NbIrBe in P-62m | r²SCAN | ρ_calc: 12.24 g/cm³ | E_compound − E_competing phases: -71 meV per atom | cohesive energy: 6.42 eV per atom | density of states at the Fermi energy: 0.50 per eV per atom
InSbSe3 in Pnma | DD-RSH-CAM with spin-orbit coupling | theoretical E_g^dir − E_g (DD-RSH-CAM): 0.15 eV
KCrCl2 in C2/m | r2SCAN+rVV10 | average volume per atom: 26 Å^3/atom
KCrPO4 in C2/c | PBEsol | theoretical minimum vertical gap between the valence and conduction bands: 1.60 eV